Simulation summary

Within r²SCAN+rVV10, the etch step (*Si)2(*SiCl)GeCl + Cl(g) → (*Si)(*SiCl)GeCl2 + *Si• (Cl• breaking the Ge-Si back bond, from the Ge side) on Si0.5Ge0.5(100)(2×1) with one Cl per dimer atom (at a site where one Ge atom starts bonded to Cl at 2.16, Si at 2.40, Si at 2.41, Si at 2.46 Å, 1.22 nm² cell) (remark: its electronic state is in doubt; one random arrangement of the alloy) is found to have a length of the Ge–Cl bond formed in the reaction, in the product geometry of 2.20 Å. The etch step (*Ge)3GeBr + HCl(g) → (*Ge)2GeBrCl + *GeH (HCl breaking the Ge-Ge back bond) on Ge(111), with one H on each top Ge atom (1.25 nm² cell) was studied in r²SCAN+rVV10, where its length of the Ge–Cl bond formed in the reaction, in the product geometry equals 2.20 Å and its length of the Ge–H bond formed in the reaction, in the product geometry equals 1.55 Å.